{"formula": "LaGaTeSe", "sg": "No. 6", "xc": "r²SCAN", "calculated band gap [eV]": 1.61}
{"formula": "Ni2AgSi", "case": "(110) slab, about 8 Å thick (on the ordered crystal's own axes), with Cu for the outermost Ag", "xc": "SOGGA", "calculated band gap [eV]": 0.00}
{"formula": "Y3Ge2(101) surface", "sg": "No. 127", "case": "5.5 Å film", "xc": "HSE", "calculated band gap [eV]": 0.00}
{"formula": "MgScGa(10-10) surface", "sg": "No. 194", "case": "16.4 Å film", "xc": "optB88-vdW", "calculated band gap [eV]": 0.00}
{"formula": "PtS2", "sg": "No. 186", "xc": "TASK", "calculated band gap [eV]": 1.34, "measured": "PtS2 (P-3m1): band gap = 0.95 eV"}
{"formula": "K2HgCl4", "sg": "No. 12", "xc": "HSE", "calculated band gap [eV]": 3.79}
{"formula": "Mg5ZnGa6(001) surface", "sg": "No. 71", "case": "6.3 Å film", "xc": "HSE", "calculated band gap [eV]": 0.00}
{"formula": "LaS2", "sg": "No. 71", "xc": "GW (G₀W₀@HSE06)", "calculated band gap [eV]": 2.88}
{"formula": "MgCu2SiSSe3(010) surface", "sg": "No. 8", "case": "11.9 Å film", "xc": "PBEsol+D3", "calculated band gap [eV]": 1.61}
{"formula": "Co7Ni2(11-20) surface", "sg": "No. 162", "case": "8.5 Å film", "xc": "GGA-PBEsol", "calculated band gap [eV]": 0.00}
{"formula": "PbMn2O6", "sg": "P-31m", "case": "(11-20) surface, 4.9 Å film", "xc": "HSE", "remark": "not the ground state", "calculated band gap [eV]": 1.98}
{"formula": "Hf2NbCN2(100) surface", "sg": "No. 107", "case": "9.5 Å film", "xc": "HSE", "calculated band gap [eV]": 0.00}